First-principles data

Crystal  Space group  System  Theory  Remark  Result
bare (111)-oriented copper surface  -  Co atom (bonded to 5 C, and to Cu of the surface; one of 2 alike) of intact adsorbed Co2(CO)8, coverage 1.14 per nm²  r2SCAN ΔSCF on r2SCAN+rVV10 geometries  its lab check passed, but had no case like this; its calibration, in a metal, may not carry over; at best metastable, as a reacted form is lower; less sure for a transition metal in a compound  Co 2p3/2 BE (vs. EF, one-point calibration to experiment) 779.55 eV
hydrogenated amorphous silicon, with 10% H (modelled as H12Si108)  -  reaction Si-H + CH3OH → Si-OCH3 + H2 of one molecule with one Si-H bond, at one 1.5 Å bond picked as typical, with the attacked Si bonded to H at 1.50, Si at 2.33, Si at 2.35 and Si at 2.48 Å, and the leaving H to 1 Si  PBE0-D3(BJ) on r2SCAN+rVV10 geometries  the same calculation in r2SCAN+rVV10 missed its lab check on reaction energies; a learned potential made the glass; some cells of the glass have a lower form  energy of reaction (referenced to the free gas and pristine glass, with the byproduct desorbed to the gas phase, negative when favorable) -0.05 eV
amorphous indium zinc oxide with an atomic In:Zn ratio of 1:2  -  O atom (bonded to 4 Zn; 2.44 Å from the defect) at interstitial H (charge +1; as a hydroxyl; nearest metals Zn at 2.4 Å, Zn at 2.4 Å, Zn at 2.5 Å, Zn at 2.6 Å and In at 2.8 Å)  LAK on r2SCAN geometries  such values missed their lab check; a learned potential made the glass  C_Q(¹⁷O) -2.52 MHz
the reaction H2* → 2 H* on Al-terminated Al3Ti(110) precovered with 17.1 Al per nm²  -  1.4 nm² cell  r2SCAN+rVV10//rev-vdW-DF2  the same calculation in rev-vdW-DF2 missed its lab check on clean surfaces' barriers; DFT didn't follow the whole path  Ea from the adsorbed reactant 1.06 eV; reverse activation barrier from the separately adsorbed products 1.07 eV; apparent activation energy relative to the gas-phase reactant 1.02 eV
surface reaction Al(iPr-amd)(C2H5)(a) → Al(C2H5)(a) + iPr-amd(a) on a slab of Al-terminated NiAl(100)  -  iPr-amd: N,N'-diisopropylacetamidinate  harmonic transition-state theory on RPBE//rev-vdW-DF2  DFT didn't follow the whole path  log10 kf(200 °C) in s⁻¹ 5.1; log10 kf(300 °C) in s⁻¹ 6.6; log10 kf(400 °C) in s⁻¹ 7.6; log10 of the site-normalized backward rate constant in s⁻¹ at unit coverages, 300 °C -6.1
NiSi(010) (clean surface, Pnma indexing, b = shortest axis)  -  surface Ni atom (bonded to 4 Si, and to S of the adsorbate; 0.2 Å above the adsorbate-free surface's top heavy atom) beside reacted SF4 (split into F2S (on Ni) and 2 × F (on Si)), coverage 0.89 per nm²  r2SCAN+rVV10  the thin slab distorts; the surface is metastable, as it has a lower form; other products may be lower  shortest Ni–Si bond length 2.27 Å; longest Ni–Si bond length 2.38 Å; bond length between surface Ni and adsorbate S 2.10 Å
EtOH adsorbed on InP(100)-(2×2), ending in P dimers with one H each  -  coverage 0.72 per nm², intact  RPBE-D3//r2SCAN+rVV10  not checked against measurements  electronic adsorption energy ΔE_ads, exothermic negative -0.49 eV
aqueous oxidation of the Si-As bond of SiH2(OH)-AsH2 (a cluster model of arsenic-doped silicon) by H2O2 with NH3  -  3 further explicit waters, etchant at 1 mol/L, its parts already together, multistep oxidation  PBE0-D3(BJ)/SMD//B3LYP-D4  this method missed its lab check; the change with temperature is unreliable  log10 of the Eyring rate constant per bond (s⁻¹) at 80 °C and 1 M preassociated etchant 4.6
reaction Rh(hfac)(CO)2* → Rh(hfac)(CO)* + CO* on Rh(211) precovered with 5.6 NH per nm²  -  1.78 nm² cell, hfac: hexafluoroacetylacetonate  optB88-vdW//rev-vdW-DF2  the same calculation in rev-vdW-DF2 missed its lab check on clean surfaces' barriers  Ea from the adsorbed reactant 0.01 eV; apparent activation energy relative to the gas-phase reactant -2.63 eV
a-InGaZnO4 (cooling rate 3 K/ps)  -  O atom (bonded to 2 In and 2 Zn; to 1 In and 2 Zn without the defect; 2.53 Å from the defect) at an O vacancy with one H 2.2 Å away (charge -1; as H on metal; the missing O was bonded to 1 In, 1 Ga and 2 Zn; the metals nearest to the vacant site are Ga at 1.7 Å, Zn at 1.8 Å, Zn at 2.3 Å, In at 2.4 Å and Zn at 2.9 Å)  LAK on r2SCAN geometries  such values missed their lab check; a learned potential made the glass; metals trap two of the electrons, and in HSE06 such forms are almost never as stable as charge +1  C_Q(¹⁷O) -3.24 MHz
wurtzite zinc oxide  -  Cu_Zn-v_O, charge 0, spin 1/2, about Cs symmetry, nucleus: Cu with 3 O at 1.91 to 1.95 Å, part of the defect and with the most spin  HSE  transition-metal guests' couplings missed their lab check; this charge is never the stable one; much of the isotropic part may be the PAW potential's error; the orbital term is left out, and may be large  smallest-magnitude principal value of the ⁶³Cu hyperfine tensor -130 MHz; ⁶³Cu hyperfine A-tensor eigenvalue with the second-largest absolute value 203 MHz; ⁶³Cu principal hyperfine coupling constant (largest in magnitude) -771 MHz; core-polarization contribution to the isotropic hyperfine coupling constant of ⁶³Cu -235 MHz
ZrCl4 adsorbed on bare zinc-blende ZnS(110)  -  coverage 0.82 per nm², intact  HSE06-D3//r2SCAN+rVV10  the same calculation in r2SCAN+rVV10 missed its lab check  electronic adsorption energy ΔE_ads, exothermic negative -1.61 eV
ZrCp(NMe2)3 adsorbed on hydroxylated monoclinic ZrO2(-111), with 4.5 bridging OH per nm²  -  coverage 0.75 per nm², intact  r2SCAN+rVV10  partly dissociated, with a bond stretched by over 18%; a bond of the surface opens  deformation energy of the substrate 1.16 eV; molecular deformation energy on adsorption 3.46 eV; interaction energy between the deformed adsorbate and the deformed surface -6.45 eV; nonlocal dispersion contribution to the adsorption energy -1.05 eV
wurtzite gallium nitride  -  Cd_Ga-Be_i, charge +1, C1 but nearly Cs symmetry, local vibrational mode: the highest of 7, mainly a stretch of N-Be  r²SCAN  -  harmonic wavenumber ν̃ 957 1/cm; harmonic LVM frequency for ¹⁵N instead of ¹⁴N at one nitrogen located 1.60 Å from the defect beryllium 950 1/cm
amorphous phase of SnO2  -  reaction Sn-O + HBr → Sn-Br + H-O of one molecule with one Sn-O bond, at one 2.06 Å bond picked as typical, with the attacked Sn bonded to 5 O, and the leaving O to 3 Sn at angles of 119° and 131° to the bond  PBE0-D3(BJ) on r2SCAN+rVV10 geometries  the same calculation in r2SCAN+rVV10 missed its lab check on reaction energies; a learned potential made the glass; other bonds change too; the search is unsure in glasses with a metal; the molecule falls apart with no barrier  energy of reaction from the separated gas molecule and glass, negative when energetically favored 2.61 eV
α-cristobalite SiO2(101) with 4.9 NH2 per nm²  -  band of the N-C stretch of CH2 bonded to C and N (mixed with the N-C stretch of CH3 bonded to N; 2 modes per cell) at the reacting site after the step N-H* + Hf(NEtMe)4 → N-Hf(NEtMe)3* + HNEtMe, 1.6 nm² cell  r2SCAN+rVV10  such values missed their lab check in r2SCAN+rVV10; one of several forms of this termination; the product may have lower forms  harmonic vibrational frequency of the band's lowest mode 1169 1/cm; highest harmonic normal-mode frequency within the band 1180 1/cm; harmonic vibrational frequency for an electric field normal to the surface 1170 1/cm; IR frequency in the harmonic approximation, with the E-field along the surface 1175 1/cm
periodic (111) heterostructure of alternating SrZrO3 and BaZrO3 perovskite layers  -  1 and 1 cation planes in turn, stress-free, space group Pmn21, pseudocubic axes a ≤ b ≤ c  PBEsol on r2SCAN+rVV10 geometries  this method missed its lab check  aa component of the electronic dielectric tensor 4.79; electronic dielectric constant ε∞ along b 4.82; high-frequency relative permittivity parallel to the c axis 4.82
rutile GeO2  P42/mnm  Cr on Ge's site, in its lowest form at each charge  HSE  the supercell may bias an open shell's anisotropy; not checked against measurements  minimum eigenvalue of the elastic dipole tensor P(q = -1), electron chemical potential at the VBM (positive for a defect that expands the host) 2.0 eV; second-largest principal value of the elastic dipole tensor Pij at q = -1 with the Fermi level at the valence band edge (positive sign for expansion) 6.8 eV; highest principal component of the elastic dipole tensor, P_max (charge state -1, Fermi level at the valence band maximum, positive for expansion of the host) 7.2 eV
amorphous oxide with a metal composition of In:Ga:Zn = 5:1:6  -  O atom (neighbours Zn at 1.98 Å (which has 3 O), In at 2.05 Å (3 O), In at 2.20 Å (6 O), Zn at 2.38 Å (5 O); 2.9 Å from the defect) at an O vacancy holding one H (charge -1; as H on metal; the missing O was bonded to 1 In and 2 Zn; nearest metals Zn at 1.9 Å, Zn at 2.0 Å, In at 2.4 Å, In at 2.7 Å and Zn at 2.8 Å)  LAK on r2SCAN geometries  such values missed their lab check; a learned potential made the glass; metals trap two of the electrons, and in HSE06 such forms are almost never as stable as charge +1  C_Q(¹⁷O) -2.07 MHz; asymmetry parameter η of the electric field gradient tensor 0.70
loss of one H atom from adsorbed Si2H6 to the Mo(321) surface, leaving SiH3SiH2* and H*, at a chlorine precoverage of 7.2 atoms per nm²  -  1.11 nm² cell  harmonic transition-state theory on optB88-vdW//rev-vdW-DF2  the same calculation in rev-vdW-DF2 missed its lab check on clean surfaces' barriers; the layer rearranges into a higher form than its reference, and a lower one may exist; an adsorbate has partly split; an adsorbed state may be short-lived  log10 of the site-normalized backward rate constant in s⁻¹ at unit coverages, 300 °C 1.8
WF6 adsorbed on Ge(110), with one H on each top Ge atom  -  coverage 0.74 per nm², intact  rev-vdW-DF2//r2SCAN+rVV10  not checked against measurements; the gap nearly closes, so it's sensitive to the cell and method  electronic adsorption energy ΔE_ads, exothermic negative -0.21 eV
substrate-free ZrO2 film 6 cation layers thick, cut parallel to the (-111) plane of the monoclinic P21/c crystal  -  2×1 cell, bare, doped with 1 Si for Zr per 89 Å² cell, dopants in the middle layers  PBEsol on r2SCAN+rVV10 geometries  not checked against measurements  solution energy with α-cristobalite consumed and monoclinic ZrO2 released 2.088 eV per Si; magnitude of the change in the vacuum-level step ΔE_vac due to doping 0.17 eV
wurtzite GaN with Ca on 16.7% of the cation sites and Zr on 16.7% of the cation sites  -  (0001) film at -2% biaxial strain, one quasi-random Ga32Ca8Zr8N48 cell, uniform polarization reversal through the layered hexagonal structure  GGA-PBEsol  not checked against measurements  polarization reversal barrier 384.5 meV per formula unit; energy of the switched state referenced to the as-built state, dopants staying on the same sites -1.8 meV per formula unit; c-axis spontaneous polarization, half the polarization change on switching 123.3 μC cm⁻²
reaction Rh(acac)3* → Rh(acac)2* + acac* on Al/Rh-terminated RhAl(110)  -  acac: acetylacetonate  harmonic transition-state theory on RPBE//rev-vdW-DF2  the barrier may be far too high, as the path may not begin at the reactant's lowest pose; DFT didn't follow the whole path; the reactant is unbound in this method, so this means little  log10 kf(200 °C) in s⁻¹ 8.6; log10 kf(300 °C) in s⁻¹ 9.7; log10 kf(400 °C) in s⁻¹ 10.4
Si–Si cleavage step in silicon wet etching by aqueous OH⁻ with N(CH3)4⁺ (cluster model SiH(SiH3)(OH)-SiH3)  -  3 further explicit waters, etchant at 1 mol/L, its parts already together, associative path  PBE0-D3(BJ)/SMD//B3LYP-D4  this method missed its lab check; the change with temperature is unreliable  log10 of the Eyring rate constant per bond (s⁻¹) at 80 °C and 1 M preassociated etchant 4.2
gas-phase ligand exchange NiCl2 + Al(N(CH3)2)3 → Ni(N(CH3)2)Cl + Al(N(CH3)2)2Cl  -  -  collision theory for hard spheres 5 Å across  not checked against measurements; no saddle was found, and the real rate may be far lower; the pair may be trapped as a complex  upper-bound log₁₀[k∞(100 °C)/(cm³ molec⁻¹ s⁻¹)] -9.6; upper-bound log₁₀[k∞(200 °C)/(cm³ molec⁻¹ s⁻¹)] -9.5; upper-bound log₁₀[k∞(300 °C)/(cm³ molec⁻¹ s⁻¹)] -9.5; upper-bound log₁₀[k∞(400 °C)/(cm³ molec⁻¹ s⁻¹)] -9.5
alpha-alumina  -  N_O-Cu_i, charge +1, spin 1/2, about C1 symmetry, nucleus: Cu with 1 N at 1.90 Å, 5 O at 1.96 to 2.05 Å and 2 Al at 2.22 to 2.25 Å, part of the defect and with the most spin  PBEsol on HSE06 geometries  transition-metal guests' couplings missed their lab check; the orbital term is left out, and may be large  ⁶³Cu anisotropic hyperfine constant b (A∥ = a + 2b) 204 MHz
excess Ge atom in non-crystalline AlN  -  charge +1, mean over cells' lowest sites  r²SCAN  this method missed its lab check; a learned potential made the glass; charge or spin leaves the guest in some cells  minimum interatomic distance to Ge 1.91 Å
sinoite (disilicon dinitride oxide)  -  B_Si-N_O, charge +1, spin 1/2, about C1 symmetry, nucleus: Si with 4 N at 1.66 to 1.77 Å, 1.75 Å from the atom with the most spin  r2SCAN on HSE06 geometries  the isotropic part lacks core polarization  isotropic hyperfine interaction with the ²⁹Si nucleus 32.4 MHz; ²⁹Si anisotropic HFCC A_aniso (A∥ = A_iso + 2A_aniso) 2.19 MHz
amorphous indium gallium oxide with an atomic In:Ga ratio of 3:1  -  O atom (bonded to 3 In and 1 Ga; 2.71 Å from the defect) at an O vacancy holding two H (charge +2; as one H on metal and a hydroxyl; the missing O was bonded to 4 In; nearest metals In at 2.2 Å, In at 2.2 Å, In at 2.2 Å, In at 2.7 Å and In at 3.8 Å)  r²SCAN  such values missed their lab check; a learned potential made the glass  C_Q(¹⁷O) 2.74 MHz; asymmetry parameter η of the electric field gradient tensor 0.16
gas-phase dissociation AlMe2(hmds)⁺ → AlMe2 + hmds⁺ (rearranged)  -  hmds: bis(trimethylsilyl)amido  ωB97M-V//ωB97X-D3(BJ)  not checked against measurements  reaction energy for dissociation at 0 K 2.61 eV
hydroxylated monoclinic HfO2 (001) facet with 7.6 μ-OH groups per nm²  -  C atom (in C4HF6; bonded to H, F and 2 C) of reacted hexafluorobutadiene (turned into C4HF6 (with H from the slab, on Hf and O)), coverage 0.95 per nm²  PBEsol ΔSCF on r2SCAN+rVV10 geometries  not checked against measurements; other products may be lower  C 1s CLS vs. gaseous C4F6 (C bonded to 2 C and F) -1.33 eV